First-principles data

Na3KRb2F6 (space group C2) | r2SCAN | mean bond length at the Na site for 5-fold coordination: 2.276 Å | mean bond length at the K site for 5-fold coordination: 2.481 Å